Computed values

Within G₀W₀@r²SCAN, koechlinite (Bi2MoO6) is found to have a calculated Eg,dir − Eg (G0W0, no excitonic effects) of 0.05 eV.
Within G₀W₀@r²SCAN, Te3SeO8 [P-1] is found to have a calculated Eg,dir − Eg (G0W0, no excitonic effects) of 0.04 eV.
In2Te2Se [Cc] was studied in G₀W₀@r²SCAN, where its calculated Eg,dir − Eg (G0W0, no excitonic effects) equals 0.00 eV.
CdZn4S5 [I-4] was studied in G₀W₀@r²SCAN, where its calculated Eg,dir − Eg (G0W0, no excitonic effects) equals 0.00 eV.
Within G₀W₀@r²SCAN, ScGaO3 [P63cm] is found to have a calculated Eg,dir − Eg (G0W0, no excitonic effects) of 0.08 eV.
Within G₀W₀@r²SCAN, Na2TeO3 [P21/c] is found to have a calculated Eg,dir − Eg (G0W0, no excitonic effects) of 0.06 eV.
Within G₀W₀@r²SCAN, Sb2O(SO4)(TeO3) [P-1] is found to have a calculated Eg,dir − Eg (G0W0, no excitonic effects) of 0.22 eV.
Within G₀W₀@r²SCAN, Ba2ZnO3 [C2/c] is found to have a calculated Eg,dir − Eg (G0W0, no excitonic effects) of 0.00 eV.
Within G₀W₀@r²SCAN, K2ZrO3 [Pnma] is found to have a calculated Eg,dir − Eg (G0W0, no excitonic effects) of 0.01 eV.
Within G₀W₀@r²SCAN, BaZrTeO6 [P-31c] is found to have a calculated Eg,dir − Eg (G0W0, no excitonic effects) of 0.00 eV.
Within G₀W₀@r²SCAN, NaMgSb [P4/nmm] is found to have a calculated Eg,dir − Eg (G0W0, no excitonic effects) of 0.10 eV.
Mg(ClO4)2 [P21/c] was studied in G₀W₀@r²SCAN, where its calculated Eg,dir − Eg (G0W0, no excitonic effects) equals 0.02 eV.
SrGa12O19 magnetoplumbite was studied in G₀W₀@r²SCAN, where its calculated Eg,dir − Eg (G0W0, no excitonic effects) equals 0.00 eV.
Within G₀W₀@r²SCAN, β-TeO3 is found to have a calculated Eg,dir − Eg (G0W0, no excitonic effects) of 0.03 eV.
Within G₀W₀@r²SCAN, RbAuS2 [P4/mbm] is found to have a calculated Eg,dir − Eg (G0W0, no excitonic effects) of 0.41 eV.
GaAlSb2 [P-4m2] was studied in G₀W₀@r²SCAN, where its calculated Eg,dir − Eg (G0W0, no excitonic effects) equals 0.15 eV.
Within G₀W₀@r²SCAN, CaSc2O4 [Pnma] is found to have a calculated Eg,dir − Eg (G0W0, no excitonic effects) of 0.00 eV.
Within G₀W₀@r²SCAN, LiYS2 [R-3m] is found to have a calculated Eg,dir − Eg (G0W0, no excitonic effects) of 1.08 eV.
Sc3BO6 [Cmc21] was studied in G₀W₀@r²SCAN, where its calculated Eg,dir − Eg (G0W0, no excitonic effects) equals 0.01 eV.
chalcopyrite LiGaTe2 [I-42d] was studied in G₀W₀@r²SCAN, where its calculated Eg,dir − Eg (G0W0, no excitonic effects) equals 0.00 eV.